- noncrystalline SiO2 with a mixed termination of Me3SiO (2.1 per nm²) and OH (2.1 per nm²), etch step (*O)3Si(OH) + HCl(g) → (*O)2SiCl(OH) + *OH (HCl breaking the Si-O back bond), at the Si that starts bonded to O at 1.61, O at 1.61, O at 1.62 and O at 1.65 Å, whose 1.65 Å bond breaks, 1.45 nm² cell: r2SCAN+rVV10 (remark: one patch of a glass that a learned potential made; one site of one small amorphous model; the reference surface relaxed to a lower form) bond length d_Si–Cl in the product for the bond formed in the reaction 2.06 Å, bond length d_O–H in the product for the bond formed in the reaction 0.96 Å